pristine TiN (100) facet, surface Ti atom (bonded to 5 N, and to O of the adsorbate; 0.2 Å above the adsorbate-free surface's top heavy atom; one of 2 alike) beside reacted H2O2 (split into 2 × OH (on Ti)), adsorption density 0.86 nm⁻² by r²SCAN ΔSCF on r²SCAN+rVV10 geometries (remark: its lab check passed, but had no case like this; its calibration, in a metal, may not carry over; other products may be lower) → Ti 2p3/2 core-electron binding energy (CEBE) from E$_{F}$ on a scale anchored to one measured line 455.58 eV